Rb2PdS2 (space group Immm), -0.5% uniaxial strain along [100] | PBEsol | atomic volume: 25.5 Å³ per atom
Sc₂ZrIn (space group Pmm2, No. 25) | LDA | atomic volume: 21.5 Å³ per atom
A15 Mo₃Al | PET-OMAD-S (machine-learned potential) | VRH shear modulus G: 133.3 GPa | E_VRH: 334.5 GPa | C11: 454.6 GPa | C12: 113.6 GPa | C44: 113.0 GPa | polycrystalline Poisson's ratio ν (Hill average): 0.255
AuCu3 (space group Pmm2), on the lattice of AuAg3 | PBEsol | mean nearest-neighbour (NN) spacing: 2.733 Å | average nearest-neighbor distance at the 12-coordinate Cu site: 2.865 Å
Hf₃Mo₂WN₆ (space group R32, No. 155) | PBEsol | atomic volume: 12.4 Å³ per atom
CaTlAlS₄ (space group Cmcm, No. 63) | PET-MAD-S 1.6 (machine-learned potential) | lowest optical phonon frequency at Γ (imaginary shown as negative): 27.49 cm-1
WPt₂Ni (space group P4/mmm, No. 123) | optB86b-vdW | density of states N(E) averaged over approximately EF ± 0.4 eV: 1.304 states/eV per atom | degree of spin polarisation around EF: 6.39 % | maximum atom-resolved spin moment: 0.462 μ_B
KLu₂NbO₆ (space group R3, No. 146) | OFR2 | calculated bandgap: 3.59 eV
ordered Sn₀.₂₅Si₀.₇₅ (space group P3̄m1, No. 164), under 1.5 GPa pressure | PBEsol | atomic volume: 22.8 Å³ per atom
Ga₅N₄P (space group Imm2, No. 44) | HSE06 | atomic volume: 12.8 Å³ per atom
ordered Sc₀.₅Al₀.₅N (space group C2/m, No. 12) | MACE-MPA-0 (machine-learned potential) | atomic volume: 10.1 Å³ per atom
Zr₂Ir₂BiSb (space group P4̄m2, No. 115) | optB88-vdW | lowest optical phonon frequency at Γ (imaginary shown as negative): 83.50 cm-1